Calculated properties

| Crystal | Space group | Case | Method | Remark | γ_surf [J/m^2] |
|---|---|---|---|---|---|
| (110)-oriented HfN5Ti4 surface | I4/mmm | film thickness 6.4 Å | TM | doubtful: it includes the strain energy of another functional's geometry | 1.6 |
| (11-20)-oriented C3NbTa2W surface | R3m | film thickness 6.2 Å | optPBE-vdW | doubtful: it includes the strain energy of another functional's geometry | 3.2 |
| (11-20)-oriented Al5AsP3Sb surface | R3m | film thickness 8.0 Å | r2SCAN+rVV10 | doubtful: it includes the strain energy of another functional's geometry | 0.9 |
| Zr6VGa2 | P-62m | (10-10) surface, 13.0 Å film | PBEsol | - | 1.8 |
| Ti6Bi2N | P-3m1 | (0001) surface, 9.6 Å film | vdW-DF2 | doubtful: it includes the strain energy of another functional's geometry | 1.1 |
| NbPd | P4/mmm | (110) surface, 5.9 Å film | r²SCAN | - | 2.2 |
| (111)-oriented AlY3 surface | Pm-3m | film thickness 8.2 Å | r2SCAN+rVV10 | doubtful: it includes the strain energy of another functional's geometry | 1.2 |
| La4Pd2Ag5 | P2/m | (100) surface, 7.4 Å film | r2SCAN+SOC | doubtful: it includes the strain energy of another functional's geometry | 1.1 |
| (100)-oriented AsLaRu2Si surface | I4mm | film thickness 8.4 Å | r2SCAN+SOC | doubtful: it includes the strain energy of another functional's geometry | 1.8 |
| (11-20)-oriented CGeV2 surface | P63/mmc | film thickness 7.4 Å | r2SCAN+D3(BJ)-ATM | - | 2.8 |
| (100)-oriented CoCu2Zr surface | I4/mmm | film thickness 3.6 Å | LDA | doubtful: it includes the strain energy of another functional's geometry | 2.5 |
| (10-10)-oriented As2CuZr6 surface | P-62m | film thickness 12.8 Å | LDA | doubtful: it includes the strain energy of another functional's geometry | 1.9 |
| (11-20)-oriented AsBaSb surface | P3m1 | film thickness 12.0 Å | r²SCAN | - | 0.3 |
| (010)-oriented baddeleyite-type FOSc surface | - | film thickness 10.2 Å | LDA | doubtful: it includes the strain energy of another functional's geometry | 2.2 |
| HfCoSi | P4/nmm | (100) surface, 9.2 Å film | HSE06 | doubtful: it includes the strain energy of another functional's geometry | 2.7 |
| (010)-oriented CN2Nb3 surface | P21 | film thickness 15.6 Å | MACE-MPA-0 (machine-learned potential) | - | 2.0 |
| (110)-oriented NbO4V surface | C2/m | film thickness 3.7 Å | N12 | doubtful: it includes the strain energy of another functional's geometry | 0.6 |
| (001)-oriented F6FeLa surface | Fm-3m | film thickness 4.3 Å | PBEsol+U+SOC | doubtful: it includes the strain energy of another functional's geometry | 0.6 |
| (110)-oriented Ag4NiSc5 surface | P4/mmm | film thickness 6.9 Å | PET-OMat-S (machine-learned potential) | - | 1.0 |
| (11-20)-oriented Au2Zn3 surface | P-3m1 | film thickness 8.6 Å | PBEsol+D3(BJ) | doubtful: it includes the strain energy of another functional's geometry | 1.5 |
| (110)-oriented AlF4Na surface | Cmcm | film thickness 7.1 Å | vdW-DF-cx | doubtful: it includes the strain energy of another functional's geometry | 0.7 |
| (10-10)-oriented Se3Sn2Sr surface | P-3m1 | film thickness 14.8 Å | r²SCAN | doubtful: it includes the strain energy of another functional's geometry | 0.4 |
| (10-10)-oriented CdCo2F6 surface | P-31m | film thickness 4.5 Å | LDA+U | doubtful: it includes the strain energy of another functional's geometry | 1.6 |
| NiAgCu4Al2 | R3m | (11-20) surface, 8.3 Å film | r²SCAN | - | 1.4 |